First-principles data

[scalar-relativistic Hartree-Fock] isolated system of one neutral zinc atom and one neutral selenium atom, lowest electronic state found, classical scattering by the repulsive part of the potential, by centre-of-mass energy (remark: not checked against measurements): diffusion cross section at 100 eV = 3.70 Å², diffusion cross section at 300 eV = 2.34 Å², diffusion cross section at 1000 eV = 1.33 Å², diffusion cross section at 3000 eV = 0.679 Å²
[scalar-relativistic LDA] isolated system of one neutral niobium atom and one neutral cadmium atom, lowest electronic state found, classical scattering by the repulsive part of the potential, by centre-of-mass energy (remark: not checked against measurements): diffusion cross section at 100 eV = 5.01 Å², diffusion cross section at 300 eV = 3.17 Å², diffusion cross section at 1000 eV = 1.82 Å², diffusion cross section at 3000 eV = 0.979 Å²
[scalar-relativistic ωB97M-V] pair of neutral Ar atoms in vacuum, lowest electronic state found, classical scattering by the repulsive part of the potential, by centre-of-mass energy (remark: the same calculation in r2SCAN missed its lab check on noble gases' repulsion below 80 eV): diffusion cross section at 100 eV = 3.75 Å², diffusion cross section at 300 eV = 2.06 Å², diffusion cross section at 1000 eV = 0.895 Å², diffusion cross section at 3000 eV = 0.384 Å²
[scalar-relativistic ωB97M-V] isolated system of one neutral selenium atom and one neutral mercury atom, lowest electronic state found, classical scattering by the repulsive part of the potential, by centre-of-mass energy (remark: not checked against measurements): diffusion cross section at 100 eV = 4.94 Å², diffusion cross section at 300 eV = 3.24 Å², diffusion cross section at 1000 eV = 1.86 Å², diffusion cross section at 3000 eV = 1.02 Å²
[scalar-relativistic Hartree-Fock] an isolated pair of neutral He and I atoms, lowest electronic state found, classical scattering by the repulsive part of the potential, by centre-of-mass energy (remark: not checked against measurements): diffusion cross section at 100 eV = 1.93 Å², diffusion cross section at 300 eV = 0.965 Å², diffusion cross section at 1000 eV = 0.379 Å², diffusion cross section at 3000 eV = 0.141 Å²
[scalar-relativistic r2SCAN] isolated system of one neutral boron atom and one neutral osmium atom, lowest electronic state found, classical scattering by the repulsive part of the potential, by centre-of-mass energy (remark: not checked against measurements): diffusion cross section at 100 eV = 2.49 Å², diffusion cross section at 300 eV = 1.48 Å², diffusion cross section at 1000 eV = 0.721 Å², diffusion cross section at 3000 eV = 0.330 Å²
[scalar-relativistic CCSD(T)] isolated system of one neutral carbon atom and one neutral yttrium atom, lowest electronic state found, classical scattering by the repulsive part of the potential, by centre-of-mass energy (remark: not checked against measurements): diffusion cross section at 100 eV = 2.49 Å², diffusion cross section at 300 eV = 1.45 Å², diffusion cross section at 1000 eV = 0.663 Å², diffusion cross section at 3000 eV = 0.285 Å²
[scalar-relativistic PBE0] an isolated pair of neutral Ca atoms, lowest electronic state found, classical scattering by the repulsive part of the potential, by centre-of-mass energy (remark: not checked against measurements): diffusion cross section at 100 eV = 3.66 Å², diffusion cross section at 300 eV = 2.02 Å², diffusion cross section at 1000 eV = 0.960 Å², diffusion cross section at 3000 eV = 0.427 Å²
[scalar-relativistic ωB97M-V] isolated system of one neutral molybdenum atom and one neutral tin atom, lowest electronic state found, classical scattering by the repulsive part of the potential, by centre-of-mass energy (remark: not checked against measurements): diffusion cross section at 100 eV = 5.35 Å², diffusion cross section at 300 eV = 3.35 Å², diffusion cross section at 1000 eV = 1.87 Å², diffusion cross section at 3000 eV = 1.02 Å²
[scalar-relativistic PBE0] isolated system of one neutral argon atom and one neutral technetium atom, lowest electronic state found, classical scattering by the repulsive part of the potential, by centre-of-mass energy (remark: not checked against measurements): diffusion cross section at 100 eV = 3.96 Å², diffusion cross section at 300 eV = 2.42 Å², diffusion cross section at 1000 eV = 1.26 Å², diffusion cross section at 3000 eV = 0.613 Å²
[scalar-relativistic PBE0] isolated system of one neutral silicon atom and one neutral rhodium atom, lowest electronic state found, classical scattering by the repulsive part of the potential, by centre-of-mass energy (remark: not checked against measurements): diffusion cross section at 100 eV = 3.57 Å², diffusion cross section at 300 eV = 2.24 Å², diffusion cross section at 1000 eV = 1.13 Å², diffusion cross section at 3000 eV = 0.545 Å²
[scalar-relativistic CCSD(T)] isolated system of one neutral hydrogen atom and one neutral arsenic atom, lowest electronic state found, classical scattering by the repulsive part of the potential, by centre-of-mass energy (remark: not checked against measurements): diffusion cross section at 100 eV = 0.884 Å², diffusion cross section at 300 eV = 0.382 Å², diffusion cross section at 1000 eV = 0.135 Å², diffusion cross section at 3000 eV = 0.0426 Å²
[scalar-relativistic PBE0] an isolated pair of neutral Rh and Bi atoms, lowest electronic state found, classical scattering by the repulsive part of the potential, by centre-of-mass energy (remark: not checked against measurements): diffusion cross section at 100 eV = 5.75 Å², diffusion cross section at 300 eV = 3.79 Å², diffusion cross section at 1000 eV = 2.18 Å², diffusion cross section at 3000 eV = 1.22 Å²
[scalar-relativistic r2SCAN] isolated system of one neutral helium atom and one neutral germanium atom, lowest electronic state found, classical scattering by the repulsive part of the potential, by centre-of-mass energy (remark: not checked against measurements): diffusion cross section at 100 eV = 1.34 Å², diffusion cross section at 300 eV = 0.634 Å², diffusion cross section at 1000 eV = 0.240 Å², diffusion cross section at 3000 eV = 0.0871 Å²
[scalar-relativistic r2SCAN] isolated system of one neutral helium atom and one neutral bismuth atom, lowest electronic state found, classical scattering by the repulsive part of the potential, by centre-of-mass energy (remark: not checked against measurements): diffusion cross section at 100 eV = 2.02 Å², diffusion cross section at 300 eV = 1.03 Å², diffusion cross section at 1000 eV = 0.436 Å², diffusion cross section at 3000 eV = 0.172 Å²
[scalar-relativistic PBE0] isolated system of one neutral sulfur atom and one neutral rhenium atom, lowest electronic state found, classical scattering by the repulsive part of the potential, by centre-of-mass energy (remark: not checked against measurements): diffusion cross section at 100 eV = 4.01 Å², diffusion cross section at 300 eV = 2.52 Å², diffusion cross section at 1000 eV = 1.34 Å², diffusion cross section at 3000 eV = 0.690 Å²